Task: estimate the r2SCAN result for interstitial F in amorphous Ga-Zn-O with an Ga/Zn atomic ratio of 1/1 (-1 charge state, F as fluoride coordinated to Ga (1.88 Å) and Zn (2.15 Å)) (remark: a learned potential made the glass).
Answer: highest harmonic wavenumber of the defect with the host atoms frozen 452 cm⁻¹ and Bader charge on that F atom -0.80 e

Q: What does r²SCAN+rVV10 give for a cluster of 5 Au atoms on a WS2 monolayer (most favorable adsorption geometry found, cluster unreacted with the surface) (remark: this method missed its lab check)?
A: The average adatom–adatom binding energy per atom of the cluster, isolated-adatom reference (positive = attractive) is 1.34 eV, the binding energy of one atom to the rest of the adsorbed cluster, relative to an isolated adatom (positive if bound) is 1.41 eV, the per-atom energy with the bulk metal as zero is 1.51 eV, the mean adsorption energy per atom relative to free atoms (positive = exothermic) is 2.31 eV and the energy cost of dividing into two surface-bound clusters with 3 and 2 atoms is 1.52 eV.